First-principles data

With r2SCAN+rVV10 with HSE06 band edges, we obtain for Fe on Zn's site in ZnTe (F-43m) (remark: this method missed its lab check) a q$_{max}$ (stable charge states) of 1 e and a minimum stable charge state of -1 e.
With DD-RSH-CAM, we obtain for interstitial C in 2H-WSe2 (P63/mmc) (remark: a lower state may be missing; this method missed its lab check) a q$_{max}$ (stable charge states) of 0.00 e and a minimum stable charge state of -2 e.
Calculations on Sr incorporated on the Al sublattice in sapphire (Al$_2$O$_3$) with r2SCAN with HSE06 band edges (remark: a further charge may be stable; this method missed its lab check) yield a q$_{max}$ (stable charge states) of 0.00 e and a minimum stable charge state of -1 e.
Calculations on C on Hf's site in HfZrO4 (P21) (an ordered alloy) with r2SCAN with HSE06 band edges (remark: the carriers may be the host's own; a charge may not be stable; a further charge may be stable) yield a q$_{max}$ (stable charge states) of 4 e.
Calculations on Y on Cd's site in zinc-blende CdS (F-43m) with HSE06 (remark: a further charge may be stable; this method missed its lab check) yield a q$_{max}$ (stable charge states) of 1 e and a minimum stable charge state of 0.00 e.
Calculations on interstitial Fe in alpha-Ga2O3 (R-3c) with HSE06 (remark: a lower state may be missing; a further charge may be stable; this method missed its lab check) yield a q$_{max}$ (stable charge states) of 4 e and a minimum stable charge state of 0.00 e.
With DD-RSH-CAM, we obtain for Sb incorporated on the Sc sublattice in monoclinic Al$_7$ScN$_8$ (#8) (chemically ordered alloy) (remark: a further charge may be stable) a q$_{max}$ (stable charge states) of 2 e and a minimum stable charge state of -2 e.
With HSE06, we obtain for Na_Sn in free-standing monolayer 1T-SnS$_2$ (remark: a further charge may be stable) an upper end of the range of stable charges of 0.00 e and a lowest stable charge state of -1 e.
With DD-RSH-CAM, we obtain for Re incorporated on the Zr sublattice in monoclinic ZrO$_2$ (#14) a q$_{max}$ (stable charge states) of 3 e and a minimum stable charge state of -1 e.
With r2SCAN with HSE06 band edges, we obtain for Na in an interstitial position in zinc blende ZnSe (#216) (remark: a lower state may be missing) a q$_{max}$ (stable charge states) of 1 e and a minimum stable charge state of 0.00 e.
Calculations on Mo on a lattice site in diamond-cubic Ge with r2SCAN with HSE06 band edges (remark: a charge may not be stable; a further charge may be stable; this method missed its lab check) yield a q$_{max}$ (stable charge states) of 0.00 e and a minimum stable charge state of -1 e.
Calculations on vanadium incorporated on the B sublattice in h-BN (#194) with DD-RSH-CAM (remark: this method missed its lab check) yield a q$_{max}$ (stable charge states) of 2 e.
With HSE06, we obtain for Mo in an interstitial position in YAG (Al$_5$Y$_3$O$_{12}$) (#230) (remark: a lower state may be missing; a further charge may be stable; the carriers may be the host's own; a charge may not be stable; this method missed its lab check) a q$_{max}$ (stable charge states) of 6 e.
With HSE06, we obtain for B in an interstitial position in 2H-WS$_2$ (remark: a lower state may be missing; this method missed its lab check) a q$_{max}$ (stable charge states) of 1 e and a minimum stable charge state of -1 e.
With HSE06, we obtain for Nb incorporated on the Y sublattice in cubic Y$_2$O$_3$ (#206) (Wyckoff 8a site, 6-fold coordinated by O, mean neighbour distance 2.28 Å) (remark: a further charge may be stable) a q$_{max}$ (stable charge states) of 2 e and a minimum stable charge state of -1 e.
With HSE06, we obtain for interstitial C in monoclinic As2Se3 (P21/c) (remark: a lower state may be missing; a further charge may be stable; this method missed its lab check) a q$_{max}$ (stable charge states) of 2 e and a minimum stable charge state of -2 e.
With HSE06, we obtain for I incorporated on the Se sublattice in orthorhombic GeAsSe (#52) (remark: this method missed its lab check) a q$_{max}$ (stable charge states) of 1 e and a minimum stable charge state of -1 e.
Calculations on Mg in an interstitial position in monoclinic Al$_3$YN$_4$ (#8) (chemically ordered alloy) with DD-RSH-CAM (remark: a lower state may be missing; a further charge may be stable; this method missed its lab check) yield a q$_{max}$ (stable charge states) of 2 e and a minimum stable charge state of 0.00 e.
Calculations on Al incorporated on the Zr sublattice in rhombohedral TiZrPb$_2$O$_6$ (#160) with r2SCAN with HSE06 band edges (remark: a further charge may be stable; this method missed its lab check) yield a q$_{max}$ (stable charge states) of 1 e and a minimum stable charge state of -1 e.
Calculations on Zr on Zn's site in ZnInGaO4 (R3m) with DD-RSH-CAM (remark: a further charge may be stable) yield a q$_{max}$ (stable charge states) of 2 e and a minimum stable charge state of 0.00 e.
Calculations on Hf incorporated on the Sr sublattice in cubic TiSrO$_3$ (#221) with DD-RSH-CAM (remark: a further charge may be stable) yield a q$_{max}$ (stable charge states) of 2 e and a minimum stable charge state of 0.00 e.
Calculations on Zn in an interstitial position in cubic BAs with r2SCAN with HSE06 band edges (remark: a lower state may be missing; a further charge may be stable) yield a q$_{max}$ (stable charge states) of 2 e and a minimum stable charge state of 0.00 e.
With HSE06, we obtain for Mn on a lattice site in cubic C (#227) (remark: this method missed its lab check) a q$_{max}$ (stable charge states) of 1 e and a minimum stable charge state of -1 e.
With HSE06, we obtain for La incorporated on the Nb sublattice in ferroelectric NbLiO$_3$ (#161) a q$_{max}$ (stable charge states) of 4 e and a minimum stable charge state of -2 e.